Within rev-vdW-DF2, the band of the symmetric C-H stretch of CH3 bonded to N (6 modes per cell) at the reacting site after the step Ge-O-H* + Hf(NMe2)4 → Ge-O-Hf(NMe2)3* + HNMe2 (earlier: GeCl4 binds at O-H and loses Cl as HCl, then H2O replaces the grafted group's Cl with OH, releasing HCl (three times)) on hydroxylated α-cristobalite SiO2(101) (single silanols, 4.9 OH/nm²) (lateral cell size 1.6 nm²) (remark: such values missed their lab check in r2SCAN+rVV10; the product may have lower forms) is found to have a harmonic wavenumber (intensity-weighted mean) of 2859 cm-1.